When KTi3O6 [#11] is calculated with SevenNet-0 (machine-learned potential), the Voigt–Reuss–Hill shear modulus is 45.94 GPa, the Young's modulus (Voigt–Reuss–Hill average) is 117.8 GPa, the Poisson's ratio from the Hill-averaged bulk and shear moduli is 0.282, the polycrystalline longitudinal elastic wave velocity vl is 6.370 km/s, the vt (polycrystal) is 3.510 km/s and the Debye temperature (elastic) is 503.0 K.
We ran rVV10 on a (10-10) slab of CsMo3Te3 (about 9 Å thick) (remark: doubtful) and found that its WF is 3.0 eV.
We ran HSEsol on the (110) surface of MnAuAg [I4mm] (11.8 Å film) (remark: doubtful) and found that its density of states N(E) averaged over approximately EF ± 0.2 eV is 0.317 states/eV per atom.
When neutral antisite Y on the Pd sublattice (next to 8 Au and 4 Pd) in YPd3Au4 [#12] (32-atom cell, from the pure elements) is calculated with PET-OMat-S (machine-learned potential), the defect formation enthalpy ΔHf is -2.3 eV.
We ran HSE06+D3(BJ) on As incorporated on the S sublattice (site 3 of 5) in NbW3S5Te3 [#156] (1 in 15) (remark: doubtful) and found that its density of states N(E) averaged over approximately EF ± 0.4 eV is 0.332 states/eV per atom.
We ran r2SCAN on the (100) facet of FeSO4 [#31] (11.9 Å film) (remark: not the ground state; doubtful: the result may have an error that comes from the set-up or the analysis) and found that its largest on-site spin moment is 3.528 Bohr magnetons.
When Pt incorporated on the Ni sublattice in Ca2NiWO6 [#14] (1 in 4) is calculated with r2SCAN, the substitution energy is 3.7 eV.
We ran HSE06 on the (100) surface of Mg2ZnO3 [Cmc21] (9.8 Å film) and found that its surface energy per unit area is 1.4 J m⁻².
We ran PBEsol on H substituting for O in BaB2PbO6 [R-3] (1 in 24) and found that its net μ_spin per cell is 1 Bohr magnetons and its largest on-site spin moment is 0.154 Bohr magnetons.
We ran HSE06 on the (110) facet of VWSn [#139] (4.5 Å film) and found that its density of states N(E) averaged over approximately EF ± 0.2 eV is 0.428 states/eV per atom, its electron spin polarization in an energy window around EF is -55.63 % and its largest on-site spin moment is 1.762 Bohr magnetons.
When ordered Cd0.25Mg0.25Hg0.25Zn0.25S [#5] is calculated with AM05 (remark: doubtful: it includes the strain energy of another functional's geometry), the mixing energy relative to CdHg2ZnS4 and CdMg2ZnS4 in the C2 structure is -0.974 meV per atom.
We ran r2SCAN on a neutral N interstitial in Sr3GaO [Pm-3m] (40-atom cell, from the pure elements) (remark: doubtful) and found that its defect formation enthalpy ΔHf is -0.4 eV.
We ran LDA on the (10-10) surface of kotulskite (PdTe) [P63/mmc] (14.4 Å film) and found that its calculated bandgap energy is 0.0 eV. As measured, bulk PdTe (NiAs type, P63/mmc) has a band gap of 0 eV (a metal, no gap).
When a sheet of Mo2SSeTe2 [Cm] (4 layers) is calculated with HSE06+D3, the nearest-neighbor distance averaged over all atoms is 2.506 Å, the distance between the outermost atomic planes is 24.33 Å and the mean interlayer spacing ⟨d⟩ is 6.847 Å.
When a neutral Mg-on-Zn antisite (site 2 of 3) in MgHgZn3Te5 [Cm] (30-atom cell, from the pure elements) is calculated with PET-OMAD-S (machine-learned potential), the defect formation enthalpy ΔHf is -0.8 eV.
When the (110) surface of Pt2Ni3Al5 [P4/mmm] (6.3 Å film) is calculated with r2SCAN, the surface energy per unit area is 1.5 J m⁻².
We ran optPBE-vdW on the (11-20) facet of Ta2NbWC3 [#160] (7.7 Å film) and found that its density of states N(E) averaged over approximately EF ± 0.2 eV is 0.682 states/eV per atom.
When FeSeS [#198] is calculated with r²SCAN+rVV10, the me* is 0.37 m_0.
When Ge incorporated on the B sublattice in Be2H4BNO3F2 [#146] (1 in 4) is calculated with r²SCAN-L (remark: doubtful: it includes the strain energy of another functional's geometry), the substitution energy is 4.3 eV.
We ran r2SCAN on Zn incorporated on the Al sublattice in Ir3RhAl4 [#139] (1 in 16) and found that its substitution energy is 0.9 eV.
We ran optPBE-vdW on Bi incorporated on the Sn sublattice in SnPt4Se10 [#164] (1 in 4) and found that its density of states N(E) averaged over approximately EF ± 0.4 eV is 0.231 states/eV per atom.
When Ti6C3O2 [#12] is calculated with r2SCAN, the density of states N(E) averaged over approximately EF ± 0.4 eV is 0.370 states/eV per atom.
When PbHfO3 [#46] is calculated with r2SCAN, the formation energy per atom is -2.8 eV/atom.
We ran SCAN+rVV10 on Ag incorporated on the Mg sublattice in BaMgBiF [#129] (1 in 8) and found that its largest on-site spin moment is 0.091 Bohr magnetons.